Simulation summary

compound & symmetry & case & method & remark & result \\
\hline
Hf$_6$MnZn$_5$(001) slab & Immm, orthorhombic & 13.7 Å film & vdW-DF-cx & doubtful: it includes the strain energy of another functional's geometry & surface energy 2.22 J/m2 \\
CrRh$_5$ & Cm, monoclinic & - & MS-PBEl & doubtful: it includes the strain energy of another functional's geometry & formation energy -0.01 eV/atom \\
CsCl-type LaIn & - & - & GGA-PBEsol & - & density of states within about 0.4 eV of the Fermi level 0.742 states/eV per atom; shear modulus (Hill average) 21.37 GPa; Young's modulus (Hill average) 56.64 GPa; elastic constant C11 64.37 GPa; elastic constant C12 48.93 GPa; elastic constant C44 41.00 GPa \\
SrH$_2$PbO$_2$Br$_2$ & Cm, monoclinic & - & r²SCAN & - & formation energy -1.74 eV/atom \\
Pt$_2$NiSi$_4$(11$\bar{2}$0) slab & R$\bar{3}$m, rhombohedral & 9.4 Å film & HSE12s & - & density of states within about 0.2 eV of the Fermi level 0.330 states/eV per atom \\
NiCu & - & (001) surface slab, about 12 Å thick, with Ru for the outermost Cu & HSE & - & density of states within about 0.2 eV of the Fermi level 0.305 states/eV per atom; spin polarisation near the Fermi level -24.32 %; largest spin moment on one atom 2.151 μB \\
FePtCu$_2$(100) slab & I$\bar{4}$m2, tetragonal & 5.5 Å film & r²SCAN & - & density of states within about 0.2 eV of the Fermi level 0.648 states/eV per atom; spin polarisation near the Fermi level -45.44 %; largest spin moment on one atom 3.469 μB \\
CrCoPt2 & P4/mmm & - & r²SCAN & doubtful: the cell isn't fully relaxed & density of states within about 0.4 eV of the Fermi level 0.793 states/eV per atom; spin polarisation near the Fermi level 21.74 %; shear modulus (Hill average) 56.84 GPa; Young's modulus (Hill average) 153.1 GPa; elastic constant C11 163.7 GPa; elastic constant C12 151.2 GPa \\